When a Fe3Pt4Ga(0 0 1) slab [Pmmm] is calculated with r2SCAN, the adsorption energy of N by r2SCAN is -0.10 eV, the adsorption energy of O by r2SCAN is 0.13 eV and the adsorption energy of N less that of O by r2SCAN is -0.23 eV.
When a La3Ir2Cu(0 0 1) slab [Pnma] is calculated with r2SCAN, the adsorption energy of N by r2SCAN is -1.47 eV.
We ran r2SCAN on the (112) surface of Fe2Co4GaSi [P4/mmm] (slab: large) and found that its adsorption energy of N by r2SCAN is -0.16 eV, its adsorption energy of O by r2SCAN is -0.61 eV and its adsorption energy of N less that of O by r2SCAN is 0.45 eV.
We ran r2SCAN on the (100) surface of Mn7Fe [Fm-3m] (slab: large) and found that its adsorption energy of N by r2SCAN is -2.14 eV.
We ran r2SCAN on a LaMn6Sn2Ge4(10-10) slab [P6/mmm] (slab: large) and found that its adsorption energy of N by r2SCAN is -0.99 eV, its adsorption energy of O by r2SCAN is -1.30 eV and its adsorption energy of N less that of O by r2SCAN is 0.31 eV.
When TiIrBe2 [Fm-3m] is calculated with r2SCAN (remark: −3.36 eV and −2.60 eV on other faces), the adsorption energy of N by r2SCAN is -2.17 eV.
We ran r2SCAN on a Fe7Al(0 0 1) slab [I4/mmm] and found that its adsorption energy of N by r2SCAN is -1.37 eV.
We ran r2SCAN on a Ti2TaMo2(20-25) slab [R-3m] (slab: large) and found that its adsorption energy of N by r2SCAN is -4.11 eV, its adsorption energy of O by r2SCAN is -3.36 eV and its adsorption energy of N less that of O by r2SCAN is -0.755 eV.
We ran r2SCAN on the (10-12) surface of CaIn2 [P63/mmc] and found that its adsorption energy of N by r2SCAN is -0.22 eV.
We ran r2SCAN on a NdMn6Ge6(0 0 1) slab [Amm2] (slab: large) and found that its adsorption energy of N by r2SCAN is -1.22 eV, its adsorption energy of O by r2SCAN is -0.76 eV and its adsorption energy of N less that of O by r2SCAN is -0.456 eV.
When a SrNiIr(0 1 1) slab [Imma] is calculated with r2SCAN, the adsorption energy of N by r2SCAN is -1.34 eV.
We ran r2SCAN on the (0001) surface of Ti4CH3 [R-3m] and found that its adsorption energy of N by r2SCAN is -3.52 eV.
We ran r2SCAN on a NbTe3(1 0 0) slab [Cmcm] and found that its adsorption energy of N by r2SCAN is -0.15 eV.
When a Fe5B3(0 0 1) slab [I4/mcm] (slab: large) is calculated with r2SCAN, the adsorption energy of N by r2SCAN is -0.94 eV, the adsorption energy of O by r2SCAN is -1.09 eV and the adsorption energy of N less that of O by r2SCAN is 0.154 eV.
We ran r2SCAN on a HfMn6GaGe5(0001) slab [P-6m2] (slab: large) and found that its adsorption energy of N by r2SCAN is -0.63 eV, its adsorption energy of O by r2SCAN is -0.70 eV and its adsorption energy of N less that of O by r2SCAN is 0.068 eV.
When a SmCu2Ge2(1 0 3) slab [I4/mmm] is calculated with r2SCAN, the adsorption energy of N by r2SCAN is 0.14 eV.